[r2SCAN+rVV10] YGeTe4 (space group Cmc21): E_form = -0.7 eV atom⁻¹
[r²SCAN] Cs2Zr(BO3)2 (space group R-3m): E_form = -2.8 eV atom⁻¹
[HSE] Er7IrI12 (space group R-3): E_form = -1.5 eV atom⁻¹
[r2SCAN+rVV10] BiAsTeSe2 (space group R3m): E_form = -0.2 eV atom⁻¹